DFT results

| compound | space group | method | result |
|---|---|---|---|
| CdMgSeTe | I212121 | LDA | computed direct gap Eg,dir 1.068 eV |
| Hf2SnO6 | P-31m | SevenNet-l3i5 (machine-learned potential) | volume per atom 12.4 Å³/atom |